| compound | case | method | remark | electron affinity [eV] |
|---|---|---|---|---|
| ordered SnS0.5Se0.5 | ultrathin sheet | HSE06@PBE | - | 3.13 |
| GeSe | sheet, +1.5% biaxial strain in its plane | PW91 | - | 3.57 |
| Si2AsP | sheet, +1% biaxial strain in its plane | PBEsol | - | 4.03 |
| HfSn2S5Se | ultrathin sheet, strained +1.2% along both in-plane axes | PBEsol | - | 5.63 |
| ordered SnS1.5Se0.5 | ultrathin sheet | HSE06@PBE | doubtful | 4.84 |
| Sn3S4Se2 | ultrathin sheet, strained +0.5% along both in-plane axes | PBEsol | doubtful | 5.15 |
| HfZrSe4 | sheet | PBEsol | - | 5.16 |
| BiInSe3 | ultrathin sheet, uniaxial strain of +1.2% in the sheet plane, transverse to the shortest primitive vector | LDA | - | 5.39 |